Calculations on RbBiF₄ (space group R-3m) with r²SCAN yield an energy of formation of -2.76 eV/atom.
Calculations on GeTi₂O₆ (space group C222) with MACE-MPA-0 (machine-learned potential) yield a lowest optical phonon at the zone centre (negative if imaginary) of -50.58 cm⁻¹.
With r2SCAN+rVV10, we obtain for NbWSSe₃ (space group P3m1) a volume of 20.8 Å³/atom.
With optB88-vdW, we obtain for AlSb (space group F-43m) a Poisson's ratio (Hill average) of 0.254, a Vickers hardness (empirical estimate) of 4.346 GPa, a longitudinal speed of sound in a polycrystal of 4.655 km/s, a transverse speed of sound in a polycrystal of 2.673 km/s and an elastic Debye temperature of 282.4 K. Measurements on AlSb (F-43m) find a Poisson's ratio of 0.33 (zincblende), a Knoop hardness of 4 GPa, a longitudinal speed of sound of 4.85 km/s (298 K), a transverse speed of sound of 2.84 km/s and a Debye temperature of 292 K (zincblende, 300 K).
With PET-OMat-S (machine-learned potential), we obtain for LaHfTaO₆ (space group P312) a lowest optical phonon at the zone centre (negative if imaginary) of 70.22 cm⁻¹.
Calculations on hcp Ir (space group P63/mmc) with RPBE yield a lowest optical phonon at the zone centre (negative if imaginary) of 106.5 cm⁻¹.
With PET-OMAD-S (machine-learned potential), we obtain for Cd7S6Se (space group R3m) a volume of 25.2 Å³/atom.
Calculations on Sr₂TiTaO₆ (space group P4/mmm) with WC yield an energy of formation of -3.38 eV/atom.